When the (111) surface of fluorite-type UN2 (t_film = 9.0 Å) is calculated with HSE, the electron affinity χ is 4.32 eV.